Formula	Space group	Case	Functional	Remark	Result
gaseous In(OAc)	-	name: (acetato)indium	binary-encounter-Bethe (BEB) theory on G0W0 levels//ωB97X-D3(BJ)	this method missed its lab check	maximum total electron-impact ionization cross section 12.4 Å²
monoclinic HfO2	P21/c	La on Hf's site next to a vacancy of O, charge -1, on the O site with 3 Hf at 2.04 to 2.14 Å, atom: Hf with 6 O at 2.03 to 2.28 Å, 2.2 Å from the defect	HSE06 ΔSCF on r²SCAN geometries	such values missed their lab check, which had only other elements; the frozen core may make Hf's shifts 10 to 20% too large	E_B(Hf 4f) − E_B(Hf 4f, perfect crystal) -1.22 eV
SiF2N(CH3)2(ads) on HfSi(210) (Si-term., b < c < a)	-	-	RPBE//rev-vdW-DF2	the same calculation in rev-vdW-DF2 missed its lab check	formation energy, gas references CH4, NH3, SiH4, HF and H2 -0.69 eV
C	Fd-3m	Ti on C's site, charge +1, spin 1/2, about C1 symmetry, nucleus: Ti with 12 C at 1.81 to 2.61 Å, part of the defect and with the most spin	HSE06 hybrid DFT	not checked against measurements	e²qQ/h of ⁴⁷Ti 18.2 MHz; nuclear quadrupole coupling asymmetry η 0.67
reaction Ru(dmbd)(CO)3* → Ru(dmbd)(CO)2* + CO* on Al-terminated RuAl(100) precovered with 1.2 dmbd per nm²	-	1.61 nm² cell, dmbd: 2,3-dimethylbutadiene	harmonic transition-state theory on r²SCAN+rVV10//rev-vdW-DF2	the same calculation in rev-vdW-DF2 missed its lab check on clean surfaces' barriers; the barrier may be far too high, as the path may not begin at the reactant's lowest pose; the saddle has no imaginary mode on a rigid slab; may be too fast, as any rise to the separated fragments isn't counted	base-10 logarithm of the forward reaction rate constant in s⁻¹ at 200 °C 1.2; base-10 logarithm of the forward reaction rate constant in s⁻¹ at 300 °C 2.9; base-10 logarithm of the forward reaction rate constant in s⁻¹ at 400 °C 4.1
SiMe4 adsorbed on bare β-Si3N4(0001)	-	coverage 0.67 per nm², reacted: split into SiC4H9 (on Si) and 3 × H (on N), 3 C-H bonds opened	HSE06-D3//r²SCAN+rVV10	not checked against measurements; the surface is metastable, as it has a lower form; other products may be lower	reactive adsorption energy from the gas (negative if exothermic) -8.12 eV
Al3Ni2	No. 164	Ru diffusion by exchange with a vacancy, on Ni's site, paired with a vacancy of Ni	r2SCAN meta-GGA	not checked against measurements	impurity–vacancy binding energy (positive if attractive) 0.13 eV
interstitial C near the interface of nitrided SiO2 on 4H-SiC(11-20)	-	5.3 Å into the amorphous SiO2 from interface 2, bonded to 1 O + 1 Si at charge +2, bonded to 1 O + 2 Si at charge -1	HSE06 hybrid DFT	one site in one model; this method missed its lab check	C-13 isotropic hyperfine constant (A_iso) on the maximum-spin atom, charge state -1 37.2 MHz
SiH(NMe2)3 adsorbed on α-cristobalite SiO2(101) with 4.9 F per nm²	-	coverage 0.61 per nm², intact	ωB97M-V//r²SCAN+rVV10	not checked against measurements	E_ad (negative values indicate attraction to the surface) -0.66 eV
MoO(HCl)(NH2)Cl3_ads → MoO(NH2)Cl3_ads + HCl_ads on Mo2N(001) (β phase, Mo/N surface termination)	-	-	RPBE//rev-vdW-DF2	only an estimate, as no saddle converged; the top lies below the separated reactants or products	forward barrier E_a,fwd, referenced to the adsorbed reactant -0.30 eV
gaseous Mn(MeCp)(CO)2	-	name: dicarbonyl(methylcyclopentadienyl)manganese	binary-encounter-Bethe (BEB) theory on G0W0 levels//ωB97X-D3(BJ)	not checked against measurements; a ground state's spin is unsure	total ionisation cross section σ_ion for 50 eV electrons 23.1 Å²; total ionisation cross section σ_ion for 70 eV electrons 24.9 Å²; total ionisation cross section σ_ion for 100 eV electrons 24.8 Å²; total ionisation cross section σ_ion for 200 eV electrons 20.5 Å²; total ionisation cross section σ_ion for 500 eV electrons 12.6 Å²; total ionisation cross section σ_ion for 1000 eV electrons 7.75 Å²
cubic BN	-	(C_N + V_B) complex, charge 0, spin 1, about C3v symmetry, nucleus: B with 3 N at 1.55 to 1.59 Å and 1 C at 1.56 Å, 3.04 Å from the atom with the most spin, mean of 3 alike	HSE06 hybrid DFT	in a test radical the isotropic part was over 25% off the all-electron value	isotropic component of the boron-11 hyperfine interaction 1.56 MHz; dipolar hyperfine coupling T of ¹¹B (A∥ = a_iso + 2T) 0.55 MHz
InGaZnO4 in the amorphous state	-	reaction In-O + HF → In-F + H-O of one molecule with one In-O bond, at one 2.1 Å bond picked for a low product, with the attacked In bonded to 5 O, and the leaving O to 2 In and 2 Zn at angles of 101°, 119° and 128° to the bond, in the product	r²SCAN+rVV10	a learned potential made the glass; the molecule falls apart with no barrier; the attacked bond doesn't fully break	Bader charge on the attacked In atom 1.98 e; AIM charge on the departing oxygen atom -1.28 e; Bader charge on the F atom of the molecule -0.82 e; net atomic charge of the transferred H from Bader analysis 0.62 e
hydroxylated α-Al2O3(0001), with 5.1 terminal OH and 5.1 bridging OH per nm²	-	recoil ejection of Al(OH) from the surface, kick along the outward normal to the group Al(OH) as a whole, which has 3 Al-O bonds to the surface and whose Al lies 2.31 Å below the highest atom, 1.37 nm² cell at 0 K	r²SCAN molecular dynamics	not checked against measurements	estimated outward kinetic energy of the ejected Al(OH) after a recoil of 14.98 eV 0.39 eV; estimated outward kinetic energy of the ejected Al(OH) after a recoil of 15.8 eV 1.34 eV
rutile TiO2	No. 136	(Al_Ti + F_O) complex, charge +1, spin 1/2, about C1 symmetry, nucleus: O with 2 Ti at 1.90 to 1.99 Å and 1 Al at 1.92 Å, 2.67 Å from the atom with the most spin	r²SCAN on HSE06 geometries	the sign means little, as η is near 1	¹⁷O quadrupole coupling constant 1.59 MHz
the gas-phase ligand exchange Rh(C2H4)2(acac) + GeH4 → RhH(C2H4)2 + GeH3OC(CH3)(CHC(CH3)(O))	-	acac: acetylacetonate	ωB97M-V//ωB97X-D3(BJ)	not checked against measurements	298 K reaction enthalpy 150.1 kJ/mol; reaction Gibbs free energy (T = 100 °C, p = 1 bar) 126.0 kJ/mol; reaction Gibbs free energy (T = 200 °C, p = 1 bar) 119.3 kJ/mol; reaction Gibbs free energy (T = 300 °C, p = 1 bar) 112.6 kJ/mol; reaction Gibbs free energy (T = 400 °C, p = 1 bar) 105.7 kJ/mol
CH3CH2OH* → CH2CH2OH* + H* on acac-precovered Ir(111) (3.1 acac/nm²)	-	1.61 nm² cell, acac: acetylacetonate	harmonic transition-state theory on RPBE//rev-vdW-DF2	the layer has a lower arrangement that the search missed; the layer rearranges into a higher form than its reference, and a lower one may exist; the search may have missed a lower arrangement of the layer	log10 of the reactive sticking probability at 300 °C, assuming no blocking by the layer -26.5
amorphous In-Zn oxide (In:Zn = 5:1)	-	Zn atom (bonded to 5 O; 3.48 Å from the defect) at an O vacancy holding two H (charge +2; as one H on metal and a hydroxyl; the missing O was bonded to 3 In; nearest metals In at 2.0 Å, In at 2.1 Å, In at 2.3 Å, Zn at 3.4 Å and In at 3.6 Å)	r2SCAN meta-GGA	not checked against measurements; a learned potential made the glass; without the cell's charged background, about 0.2 eV higher per unit of positive charge; with the core hole its sign may differ	initial-state zinc 1s core-electron binding energy minus its mean value in the film without defects -0.11 eV; Zn 1s binding energy shift without final-state effects, relative to the same atom in the absence of the defect 0.09 eV
amorphous In-Zn oxide (In:Zn = 1:2)	-	O atom (bonded to 3 In and 1 Zn; to 2 In and 1 Zn without the defect; 3.34 Å from the defect) at an O vacancy holding two H (charge 0; as two H on metals; the missing O was bonded to 1 In and 3 Zn; nearest metals Zn at 1.8 Å, In at 1.8 Å, Zn at 2.2 Å, Zn at 2.7 Å and In at 3.2 Å)	LAK on r²SCAN geometries	such values missed their lab check; a learned potential made the glass	C_Q (e²qQ/h) of ¹⁷O 1.79 MHz
Ga:CdS in the wurtzite (P6₃mc) structure at [Ga] = 2.8×10²⁰ cm⁻³, i.e. 1.39% of the Cd sites	-	periodic array of neutral dopants, at the undoped r2SCAN+rVV10 lattice, no spin-orbit coupling	TASK on r²SCAN geometries	the same calculation in HSE06 missed its lab check	calculated ΔE_g (undoped host, same electron density, jellium background) -0.026 eV; blue shift of the absorption edge of the undoped host at the same electron concentration in jellium 0.640 eV; Drude effective mass of the pure host with as many conduction electrons on a homogeneous positive background 0.330 m_e; unscreened ħω_p (undoped host, same electron count, jellium background) 1.08 eV
diamond cubic Si	No. 227	(Pt_Si + Sn_Si) complex, charge +1, spin 1/2, about Cs symmetry, nucleus: Pt with 3 Si at 2.34 to 2.35 Å and 1 Sn at 2.59 Å, part of the defect, 2.35 Å from the atom with the most spin	PBEsol on HSE06 geometries	transition-metal guests' couplings missed their lab check; the orbital term is left out, and may be large	axial component (A_∥ − A_iso)/2 of the ¹⁹⁵Pt hyperfine tensor 198 MHz
hydroxylated monoclinic ZrO2(-111), with 4.5 bridging OH per nm²	-	O atom (bonded to H and C; donating an H bond to O) of intact adsorbed tBuCOOH, coverage 0.75 per nm²	r²SCAN ΔSCF on r²SCAN+rVV10 geometries	its lab check passed, but had no case like this; at best metastable, as a reacted form is lower	binding energy E_b of the oxygen 1s level with respect to the vacuum level of the surface without adsorbates (calibrated to one measured line) 538.15 eV; O 1s core-level shift with respect to the substrate line 3.49 eV; initial-state contribution to the O 1s core-level shift relative to the substrate peak 1.94 eV; ΔBE_final(O 1s) vs. substrate peak 1.55 eV
interstitial H near the interface of HfO2/SiO2 on Si(110)	-	0.1 Å into the Si from interface 1, the upper (110) face of Si against SiO2, bonded to 1 O at charge +1, bonded to 1 Si at charge -1	HSE06 hybrid DFT	one site in one model	spin-only total magnetic moment of the supercell, charge state -1 0.00 Bohr magnetons; shortest interatomic distance from the H atom to a bonded neighbour, Si, charge state -1 1.511 angstrom; Q(H) from IAO analysis, charge state -1 -0.19 e
aqueous process that converts HF + Al(OH)2(NHAlF2(H2O))(H2O) to Al(OH)2(NH2)(H2O) + AlF3(H2O)	-	undissociated molecules at 1 mol/L in pure water, no explicit solvent	PBE0-D3(BJ)/SMD//B3LYP-D4	checked against only a few measurements; the continuum hydrates HF too weakly	Δ_rG(25 °C) -74.7 kJ/mol
fluorine-on-oxygen substitutional defect in amorphous indium-gallium-zinc oxide (In:Ga:Zn molar ratio of 2:3:1)	-	at an O site originally bonded to Ga at 1.88 Å, Ga at 2.02 Å, Zn at 2.12 Å, In at 2.22 Å	HSE06 (relaxed in HSE06)	a learned potential made the glass; not checked against measurements; one site in one model; one of its charges may have a lower form; includes a lasting rearrangement of the glass	E_CBM - E(+/-) -0.96 eV
GaAs	No. 216	periodically ordered alloy containing 1 Si_Ga per 8 Ga lattice sites, neutral Ga7SiAs8 cell of symmetry F-43m, in shear on (111) along [11-2], other stresses relaxed	r2SCAN meta-GGA	not checked against measurements; another distortion may set in much earlier; earlier instabilities weren't tested	theoretical shear strength at the first true-stress peak 5.73 GPa; engineering shear strain at peak shear stress 43.8 %; relative change in theoretical shear strength compared with the undoped material -9.9 %
WC	P-6m2	P migration by the interstitial mechanism, at rest P takes a site of C and pushes that atom out, at the highest saddle for diffusion in three dimensions, P next to 2 C and 3 W, host W displaced off the lattice sites	r2SCAN meta-GGA	rough, from a coarse k-mesh	defect relaxation volume 19.0 Å3
amorphous In-Ga-Zn oxide (In:Ga:Zn = 3:2:1)	-	Ga atom (bonded to 4 O; 3.44 Å from the defect) at an O vacancy holding one H (charge +1; as H on metal; the missing O was bonded to 2 In and 2 Ga; nearest metals Ga at 1.8 Å, Ga at 2.1 Å, In at 2.5 Å, In at 2.6 Å and In at 3.6 Å)	LAK on r²SCAN geometries	such values missed their lab check; a learned potential made the glass	nuclear quadrupole coupling constant C_Q of ⁷¹Ga 17.5 MHz
gaseous ZnMe(CH2tBu)	-	name: methyl(neopentyl)zinc	binary-encounter-Bethe (BEB) theory on G0W0 levels//ωB97X-D3(BJ)	not checked against measurements	electron impact energy at maximum σ_ion 76 eV
F-for-O substitution in amorphous Ga-Zn oxide with 5 Ga to every 1 Zn	-	at an O site originally bonded to Ga at 1.79 Å, Ga at 1.88 Å, Ga at 1.91 Å, Fermi level at the conduction band minimum, against ½F2 and ½O2	HSE06 hybrid DFT	a learned potential made the glass; not checked against measurements; one site in one model; it settled at another place or with other bonds	formation energy in charge state +1 0.49 eV
the reaction CH3C(CH3)NCH* → CH3C(CH3)N* + CH* on Al-terminated NiAl(100)	-	-	rev-vdW-DF2	this method missed its lab check; a structure isn't fully relaxed	forward barrier E_a,fwd, referenced to the adsorbed reactant 0.91 eV
Ga2O3 in the amorphous state	-	O atom (bonded to 3 Ga at 1.85 to 1.94 Å), defect-free, quenched sample 8	r2SCAN meta-GGA	such values missed their lab check; a learned potential made the glass	C_Q (e²qQ/h) of ¹⁷O 5.13 MHz; asymmetry parameter of the nuclear quadrupole interaction 0.15